| Crystal | Symmetry | Method | Lowest optical phonon frequency at Γ (imaginary shown as negative) [cm^-1] |
|---|---|---|---|
| SrAgZn2In | Imm2 | PBEsol | 69.58 |
| SrSiAs2 | I-42d | PBEsol | 68.70 |
| Y4AuAl3 | P4/mmm | PBEsol | 55.25 |
| Co2PtNiAl2 | P4mm | MACE-MPA-0 (machine-learned potential) | 101.5 |
| Hf2TaC2N | P3m1 | PBEsol | 94.27 |
| Rb2PdCl3I | Amm2 | PET-OMat-S (machine-learned potential) | 37.04 |
| Zn2In2O5 | R3m | MACE-MPA-0 (machine-learned potential) | 59.28 |
| BaPt2CuGa4 | R-3m | PBEsol | 41.05 |
| BaMgCu | P4/nmm | PET-OMat-S (machine-learned potential) | 44.09 |
| half-Heusler ZrPdGe | F-43m | PBEsol | 188.0 |
| LaFI2 | P63/mmc | SevenNet-0+D3(BJ) (machine-learned potential) | 13.51 |
| Fr2TlAlF6 | Fm-3m | PET-MAD-S 1.6 (machine-learned potential) | 48.63 |
| CdSn4Te5 | I4/m | PET-OMAD-S (machine-learned potential) | 20.73 |
| NbMoN | P4/nmm | PBEsol | 142.4 |
| LaYRhCu | F-43m | PBEsol | 57.97 |
| GeSeTe | Pmm2 | rVV10 | 22.68 |